Nb2IrSi2 (C2/m), neutral hydrogen interstitial defect, 30-atom simulation cell, with respect to the elemental phases; PBEsol; E_form -0.06 eV
HgRhF6 (R-3), neutral rhodium interstitial, 32-atom simulation cell; PBEsol+DMFT (remark: doubtful: the result may have an error that comes from the set-up or the analysis); long-time d-shell moment in the paramagnet (maximum over sites) 0.027 Bohr magnetons; largest unscreened (instantaneous) d-shell local moment 0.859 Bohr magnetons
Mg3Y3AgCuZn (P-6), neutral copper-on-magnesium antisite, 27-atom simulation cell; r2SCAN; density of states within about 0.4 eV of the Fermi energy 0.773 states/eV per atom
PtCu2 (P-3m1), (10-10) surface, 9.2 Å film; HSE06; work function φ 4.87 eV